Calculated properties

We ran HSE06 on a silicon vacancy neighboring a hydrogen interstitial defect in β-Si<sub>3</sub>N<sub>4</sub> (net spin 1 μB at charge -2 and 0 μB at charge -3) (remark: one charge is never the lowest (negative U); from an extrapolated curve; such barriers missed their lab check, and real ones can be far lower) and found that its classical barrier for hole capture at charge state -3 (configuration-coordinate diagram) is 2.30 eV.